* Li3MgIr2Sb2 in I-42d: PBE average volume per atom 16 A^3/atom
* orthorhombic LiYVO$_{4}$ in Pnma, #62: r²SCAN+U average volume per atom 13 A^3/atom